| compound | symmetry | functional | calculated band-gap energy [eV] |
|---|---|---|---|
| Cd3Zn2SSe4 | R3m | HISS | 2.1 |
| ZrMoS3Te | P3m1 | HSE06+D3(BJ) | 0.0 |
| GeSiCSn | Cc | LDA | 0.0 |
| LiAu2Sn | Fm-3m | HISS+SOC | 0.0 |